Computed values

formula & symmetry & system & method & remark & result \\
\hline
CaLa₄Y & No. 123 & - & HSE06 hybrid DFT & - & N(E) within ~0.2 eV of E_F 1.113 states/eV per atom \\
Rh₅Co₇ & No. 156 & Ag-for-Rh substitution (site 4 of 5), 6.67% Ag-doped & HSE06 hybrid DFT & - & largest local magnetic moment (spin contribution) 2.301 Bohr magnetons \\
MgTi₂O₄ & No. 63 & - & r2SCAN meta-GGA & - & E_f -3.1 eV per atom \\
ScPdIn₂ & No. 63 & (001) surface plane, 7.3 Å thick layer & r2SCAN+D3(BJ)-ATM & - & N(E) within ~0.2 eV of E_F 0.603 states/eV per atom \\
HfCoAl5 & P4/mmm & neutral Al vacancy (11-fold site), 28-atom cell, from the pure elements & HSE06 hybrid DFT & doubtful: it includes the strain energy of another functional's geometry & E_f 2.0 eV \\
CsNiC₂N₂Cl & No. 139 & Cu-for-Ni substitution (next to 4 C), 1 of 4 replaced & WC & - & largest local magnetic moment (spin contribution) 1.520 Bohr magnetons \\
Ti2AgAl3 & Amm2 & - & SCAN+rVV10 & - & N(E) within ~0.4 eV of E_F 0.523 states/eV per atom; DOS spin polarization near E_F -2.36 %; largest local magnetic moment (spin contribution) 0.562 Bohr magnetons \\
Mo4S3Se2Te3 & Pm & neutral S-on-Te antisite (site 3 of 3), 24-atom cell & HSE06 hybrid DFT & - & calculated largest eigenvalue gap in the neighborhood of the Fermi level 1.172 eV; calculated E_LUMO − E_HOMO 1.172 eV \\
Ca₃AsP₂ & No. 189 & neutral Ca antisite on the As site, supercell of 36 atoms & DD-r2SCANH & - & calculated largest eigenvalue gap in the neighborhood of the Fermi level 0.511 eV; largest local magnetic moment (spin contribution) 0.080 Bohr magnetons \\
ScHf₅C₆ & No. 12 & (010) surface plane, 4.9 Å thick layer & DFT (PBEsol) & - & γ_surf 4.0 J/m2 \\
NbPt₂Pd₆ & No. 12 & (001) surface plane, 17.7 Å thick layer & HISS & - & N(E) within ~0.2 eV of E_F 0.465 states/eV per atom \\
Zr₂V₂Cu₃AgGa₈ & No. 42 & - & r2SCAN meta-GGA & - & Ag–neighbour distance averaged over the 12 closest atoms 2.722 Å \\